Simulation summary

## Ba4N2FI (R-3m)
PBEsol results
hole mass (harmonic mean over directions): 2.271 m_e
shear modulus (Hill average): 21.08 GPa
Young's modulus (Hill average): 54.86 GPa
elastic constant C11: 76.51 GPa
elastic constant C12: 31.78 GPa

## Ga4 In1 P4 Sb1 (R3m), [11-20]–[1-100] shear strain: +6.75%
r2SCAN results
energy relative to the unstrained cell: 15.51 meV/atom
shear stress: 3.157 GPa

## Sc2AsTe (R-3m)
HSE06 results
remark: without LO-TO splitting
highest zone-center phonon frequency: 258 cm⁻¹

## F4 Tl2 V1 (I4/mmm)
PET-OMat-S (machine-learned potential) results
lowest optical phonon at the zone centre (negative if imaginary): 32.10 cm⁻¹

## O3 Sn1 Ti1 (P2_1/m), +2.4% (010) biaxial strain, out-of-plane dimension fixed
rVV10 results
energy relative to the unstrained cell: 4.836 meV/atom
mean in-plane stress, positive in tension: 1.905 GPa

## Ga1 La1 O1 Se2 (Pbcm)
HSE06 results
remark: doubtful
hole mass (harmonic mean over directions): 0.474 m_e

## Mo2 Nb1 (Fmmm)
r2SCAN results
volume: 16.3 Å³ per atom

## Na2ClBr (R-3m)
PBEsol+D3(BJ) results
computed band gap: 4.35 eV

## Ca1 Mg2 Pt2 (I4/mmm)
MACE-MPA-0 (machine-learned potential) results
formation energy: -0.81 eV per atom

## LaRu2SiAs (I4mm)
r2SCAN results
lattice constant a: 4.222 Å
lattice constant c: 10.21 Å
density: 8.105 g/cm³
mean distance to the nearest neighbour: 2.564 Å
shortest distance from La to its first shell of neighbours: 3.271 Å
longest distance from La to its first shell of neighbours: 4.222 Å

## Cd1 F6 K1 Y1 (P312)
PBEsol results
static dielectric constant: 6.2

## F6 Ga1 Ta1 (Fm-3m)
WC results
computed smallest direct gap: 3.688 eV

## BaAgAsO4 (Cmcm)
N12 results
hole mass (harmonic mean over directions): 1.710 m_e

## La1 Si2 Y1 (Amm2)
PBEsol results
resistivity at 300 K: 42.0 μΩ cm

## Co3 Ga4 Ti1 (P4/mmm)
MACE-MPA-0 (machine-learned potential) results
formation energy: -0.33 eV per atom

## Mg2 N1 Sn1 Y1 (P4/mmm)
PET-OMat-S (machine-learned potential) results
lowest optical phonon at the zone centre (negative if imaginary): 89.28 cm⁻¹